{"formula": "rock-salt yttrium antimonide", "case": "(110) surface plane, 10.8 Å film", "xc": "optB88-vdW", "mean density of states in a window of roughly ±0.2 eV centred on E_F [states/eV per atom]": 0.345}